| formula | space group | theory | result |
|---|---|---|---|
| C15H17NO3 | P21 | r2SCAN+rVV10 | per-atom electron population of the occupied C(2p) states 2.8; carbon 2p band centre (filled states only, valence band top at zero) -4.15 eV; per-atom electron population of the occupied H(1s) states 0.7; hydrogen 1s band centre (filled states only, valence band top at zero) -4.77 eV; per-atom electron population of the occupied O(2p) states 4.5; oxygen 2p band centre (filled states only, valence band top at zero) -3.21 eV |
| HfVZn4 | F-43m | r²SCAN | per-atom electron population of the occupied Hf(5d) states 3.7; centre of gravity of the occupied Hf 5d states with respect to the Fermi energy -2.43 eV; per-atom electron population of the occupied V(3d) states 4.1; centre of gravity of the occupied V 3d states with respect to the Fermi energy -1.58 eV; per-atom electron population of the occupied Zn(3d) states 9.9; centre of gravity of the occupied Zn 3d states with respect to the Fermi energy -7.79 eV |
| RbTlPSe4 | P21/m | r2SCAN+rVV10 | per-atom electron population of the occupied Se(4p) states 4.5; centre of gravity of the occupied Se 4p states with respect to the Fermi energy -1.89 eV |
| cesium cerium selenide (Cs2Ce2Se5) | Cmce | r2SCAN+rVV10 | per-atom electron population of the occupied Cs(5p) states 6.0; cesium 5p band centre (filled states only, valence band top at zero) -8.37 eV; per-atom electron population of the occupied Ce(5d) states 2.1; per-atom electron population of the occupied Ce(4f) states 1.1; cerium 4f band centre (filled states only, valence band top at zero) -0.90 eV; per-atom electron population of the occupied Se(4p) states 4.6 |
| nickel indium hafnium telluride (NiInHfTe3) | P21/m | r2SCAN+rVV10 | per-atom electron population of the occupied Ni(3d) states 8.9; centre of gravity of the occupied Ni 3d states with respect to the Fermi energy -1.59 eV; per-atom electron population of the occupied In(5s) states 1.8; centre of gravity of the occupied In 5s states with respect to the Fermi energy -3.94 eV; per-atom electron population of the occupied In(5p) states 1.2; per-atom electron population of the occupied Hf(5d) states 3.0 |
| Ba2NiRhSn4 intermetallic | Amm2 | r²SCAN | per-atom electron population of the occupied Sn(5s) states 1.5; centre of gravity of the occupied Sn 5s states with respect to the Fermi energy -7.33 eV; per-atom electron population of the occupied Sn(5p) states 3.0; centre of gravity of the occupied Sn 5p states with respect to the Fermi energy -2.73 eV |
| CsH2ClF8 | P-1 | r²SCAN | per-atom electron population of the occupied F(2p) states 5.4; fluorine 2p band centre (filled states only, valence band top at zero) -2.71 eV |
| Zr3Ni2Ga4 | C2/m | r²SCAN | per-atom electron population of the occupied Ga(4p) states 2.4; centre of gravity of the occupied Ga 4p states with respect to the Fermi energy -2.76 eV |
| MgTaNi14 intermetallic | P4/mmm | r²SCAN | per-atom electron population of the occupied Ta(5d) states 4.2; centre of gravity of the occupied Ta 5d states with respect to the Fermi energy -3.50 eV; per-atom electron population of the occupied Ni(3d) states 8.8; centre of gravity of the occupied Ni 3d states with respect to the Fermi energy -2.20 eV |
| NaCa2InF8 | Pmmm | r²SCAN | per-atom electron population of the occupied In(5s) states 0.4; indium 5s band centre (filled states only, valence band top at zero) -5.13 eV; per-atom electron population of the occupied In(5p) states 0.5; indium 5p band centre (filled states only, valence band top at zero) -3.65 eV; per-atom electron population of the occupied F(2p) states 5.7; fluorine 2p band centre (filled states only, valence band top at zero) -2.03 eV |
| Hf2Ru3In intermetallic | P4/mmm | r²SCAN | per-atom electron population of the occupied Hf(5d) states 2.8; centre of gravity of the occupied Hf 5d states with respect to the Fermi energy -2.57 eV; per-atom electron population of the occupied Ru(4d) states 7.4; centre of gravity of the occupied Ru 4d states with respect to the Fermi energy -2.09 eV; per-atom electron population of the occupied In(5s) states 1.0; centre of gravity of the occupied In 5s states with respect to the Fermi energy -6.38 eV |
| Mg3In4Ga intermetallic | I4/mmm | r²SCAN | per-atom electron population of the occupied In(5s) states 1.4; centre of gravity of the occupied In 5s states with respect to the Fermi energy -5.26 eV; per-atom electron population of the occupied In(5p) states 2.4; centre of gravity of the occupied In 5p states with respect to the Fermi energy -3.27 eV; per-atom electron population of the occupied Ga(4s) states 1.5; centre of gravity of the occupied Ga 4s states with respect to the Fermi energy -5.09 eV |
| Rb4SnSiSe6 | P1 | r2SCAN+rVV10 | per-atom electron population of the occupied Rb(4p) states 6.0; rubidium 4p band centre (filled states only, valence band top at zero) -10.22 eV; per-atom electron population of the occupied Sn(5s) states 1.2; tin 5s band centre (filled states only, valence band top at zero) -7.69 eV; per-atom electron population of the occupied Sn(5p) states 2.1; per-atom electron population of the occupied Si(3p) states 2.3 |
| CH6BeBr3P | Pc | r2SCAN+rVV10 | per-atom electron population of the occupied C(2p) states 3.5; per-atom electron population of the occupied P(3p) states 2.9; per-atom electron population of the occupied H(1s) states 0.8; hydrogen 1s band centre (filled states only, valence band top at zero) -5.37 eV; per-atom electron population of the occupied Br(4p) states 5.4; bromine 4p band centre (filled states only, valence band top at zero) -1.17 eV |
| C14H32Gd2O28 | P-1 | r2SCAN+rVV10 | per-atom electron population of the occupied C(2p) states 2.2; carbon 2p band centre (filled states only, valence band top at zero) -5.51 eV; per-atom electron population of the occupied O(2p) states 4.8; oxygen 2p band centre (filled states only, valence band top at zero) -3.21 eV |
| FeGeF6 | P-1 | r2SCAN+U | per-atom electron population of the occupied Fe(3d) states 6.1; iron 3d band centre (filled states only, valence band top at zero) -3.29 eV; per-atom electron population of the occupied Ge(4s) states 0.5; germanium 4s band centre (filled states only, valence band top at zero) -10.38 eV; per-atom electron population of the occupied Ge(4p) states 0.7; germanium 4p band centre (filled states only, valence band top at zero) -7.52 eV |
| FrClF3 | I4/mmm | r²SCAN | per-atom electron population of the occupied Cl(3p) states 4.0; chlorine 3p band centre (filled states only, valence band top at zero) -3.10 eV; per-atom electron population of the occupied F(2p) states 5.4; fluorine 2p band centre (filled states only, valence band top at zero) -3.21 eV |
| C9H17NO6 | P21 | r2SCAN+rVV10 | per-atom electron population of the occupied C(2p) states 2.7; carbon 2p band centre (filled states only, valence band top at zero) -4.68 eV; per-atom electron population of the occupied H(1s) states 0.6; hydrogen 1s band centre (filled states only, valence band top at zero) -5.27 eV; per-atom electron population of the occupied O(2p) states 4.7; oxygen 2p band centre (filled states only, valence band top at zero) -3.18 eV |
| MnTl2SnPo4 | I-42m | r2SCAN+rVV10 | per-atom electron population of the occupied Sn(5s) states 1.5; tin 5s band centre (filled states only, valence band top at zero) -7.52 eV; per-atom electron population of the occupied Sn(5p) states 2.3; tin 5p band centre (filled states only, valence band top at zero) -3.77 eV; per-atom electron population of the occupied Po(6p) states 4.3; polonium 6p band centre (filled states only, valence band top at zero) -2.09 eV |
| PdPt4Au4 intermetallic | I4/mmm | r²SCAN | per-atom electron population of the occupied Pd(4d) states 9.4; centre of gravity of the occupied Pd 4d states with respect to the Fermi energy -2.14 eV; per-atom electron population of the occupied Pt(5d) states 9.1; centre of gravity of the occupied Pt 5d states with respect to the Fermi energy -2.73 eV; per-atom electron population of the occupied Au(5d) states 9.7; centre of gravity of the occupied Au 5d states with respect to the Fermi energy -4.17 eV |
| calcium manganese oxide (CaMn4O8) | R-3m | r2SCAN+U | per-atom electron population of the occupied Mn(3d) states 4.9; centre of gravity of the occupied Mn 3d states with respect to the Fermi energy -5.19 eV; per-atom electron population of the occupied O(2p) states 5.0; centre of gravity of the occupied O 2p states with respect to the Fermi energy -4.87 eV |
| Cs2IrBr2F4 | I4/mmm | r2SCAN+rVV10 | per-atom electron population of the occupied Cs(5p) states 6.0; cesium 5p band centre (filled states only, valence band top at zero) -7.19 eV; per-atom electron population of the occupied Ir(5d) states 6.7; iridium 5d band centre (filled states only, valence band top at zero) -3.27 eV; per-atom electron population of the occupied Br(4p) states 5.4; bromine 4p band centre (filled states only, valence band top at zero) -2.00 eV |
| cesium sodium zirconium telluride (CsNaZrTe3) | Cmcm | r2SCAN+rVV10 | per-atom electron population of the occupied Cs(5p) states 6.0; cesium 5p band centre (filled states only, valence band top at zero) -8.45 eV; per-atom electron population of the occupied Zr(4d) states 2.8; per-atom electron population of the occupied Te(5s) states 1.8; tellurium 5s band centre (filled states only, valence band top at zero) -10.11 eV; per-atom electron population of the occupied Te(5p) states 4.8 |
| C15H10ClNOS2 | P-1 | r2SCAN+rVV10 | per-atom electron population of the occupied N(2p) states 3.5; nitrogen 2p band centre (filled states only, valence band top at zero) -3.68 eV; per-atom electron population of the occupied S(3p) states 3.8; sulfur 3p band centre (filled states only, valence band top at zero) -2.78 eV; per-atom electron population of the occupied Cl(3p) states 5.1; chlorine 3p band centre (filled states only, valence band top at zero) -3.00 eV |